DFT results

ordered inverse spinel Mg2MnO4; r2SCAN+U; electron density of states mass: 5.0 m_e; effective density of conduction states at 300 K: 2.8e+20 per cm³; distance to the next conduction band of its spin: 0.00 eV; distance to the conduction bottom of the other spin: 0.80 eV; hole mass: 5.8 m_e; hole density of states mass: 4.4 m_e
C12H14MoO3Si (space group P-1); r2SCAN+rVV10; electron density of states mass: 4.4 m_e; effective density of conduction states at 300 K: 2.3e+20 per cm³; distance to the next conduction band: 0.03 eV; hole mass: 49 m_e; hole density of states mass: 21 m_e; effective density of valence states at 300 K: 2.4e+21 per cm³
C8H8BrNO2 (space group P21); r2SCAN+rVV10; electron density of states mass: 7.9 m_e; effective density of conduction states at 300 K: 5.6e+20 per cm³; distance to the next conduction band: 0.00 eV; hole mass: 15 m_e; hole density of states mass: 13 m_e; effective density of valence states at 300 K: 1.2e+21 per cm³
C11H18N6 (space group P-1); r2SCAN+rVV10; electron density of states mass: 5.1 m_e; effective density of conduction states at 300 K: 2.9e+20 per cm³; distance to the next conduction band: 0.07 eV; hole mass: 4.5 m_e; hole density of states mass: 5.4 m_e; effective density of valence states at 300 K: 3.1e+20 per cm³
Cl1 Hg1 In1 S1 (space group R3m); r2SCAN+rVV10; electron density of states mass: 1.0 m_e; effective density of conduction states at 300 K: 2.6e+19 per cm³; distance to the next conduction band: 1.47 eV; hole mass: 0.92 m_e; hole density of states mass: 3.5 m_e; effective density of valence states at 300 K: 1.6e+20 per cm³
Br6 Ga1 K1 Zr1 (space group P-31c); r2SCAN+rVV10; electron density of states mass: 21 m_e; effective density of conduction states at 300 K: 2.3e+21 per cm³; distance to the next conduction band: 0.00 eV; hole mass: 8.8 m_e; hole density of states mass: 14 m_e; effective density of valence states at 300 K: 1.3e+21 per cm³
Na1 O6 Os1 Sr3 (space group R-3c); r2SCAN; electron density of states mass: 8.3 m_e; effective density of conduction states at 300 K: 6e+20 per cm³; distance to the next conduction band of its spin: 0.00 eV; hole mass: 8.6 m_e; hole density of states mass: 15 m_e; effective density of valence states at 300 K: 1.4e+21 per cm³
Br8 Hg1 Na3 Tl3 (space group R-3m); r2SCAN+rVV10; electron density of states mass: 0.81 m_e; effective density of conduction states at 300 K: 1.8e+19 per cm³; distance to the next conduction band: 1.01 eV; hole mass: 0.89 m_e; hole density of states mass: 1.3 m_e; effective density of valence states at 300 K: 3.7e+19 per cm³
elpasolite Cs2KInF6 (space group Fm-3m); r2SCAN; electron density of states mass: 0.55 m_e; effective density of conduction states at 300 K: 1e+19 per cm³; distance to the next conduction band: 2.21 eV; hole mass: 4.2 m_e; hole density of states mass: 21 m_e; effective density of valence states at 300 K: 2.4e+21 per cm³
As4 Cu1 H10 O16 (space group P-1); r2SCAN+rVV10; electron density of states mass: 12 m_e; effective density of conduction states at 300 K: 1.1e+21 per cm³; distance to the next conduction band of its spin: 1.51 eV; hole density of states mass: 18 m_e; effective density of valence states at 300 K: 1.9e+21 per cm³; distance to the next valence band of its spin: 0.15 eV
Cr2 O8 Pa1 Rb1 (space group C2/m); r2SCAN; electron density of states mass: 1.9 m_e; effective density of conduction states at 300 K: 6.8e+19 per cm³; distance to the next conduction band of its spin: 0.07 eV; distance to the conduction bottom of the other spin: 0.63 eV; hole mass: 2.5 m_e; hole density of states mass: 3.2 m_e
Cl6 Fr2 K1 La1 (space group Fm-3m); r2SCAN+rVV10; electron density of states mass: 14 m_e; effective density of conduction states at 300 K: 1.3e+21 per cm³; distance to the next conduction band: 0.00 eV; hole mass: 3.3 m_e; hole density of states mass: 12 m_e; effective density of valence states at 300 K: 1e+21 per cm³